{"compound": "B1 silicon carbide", "method": "DFT-r2SCAN", "electronic DOS in a window of about ±0.2 eV centered on the Fermi energy [states/eV per atom]": 0.099, "total energy with respect to the P3m1 structure [meV per atom]": 833.9}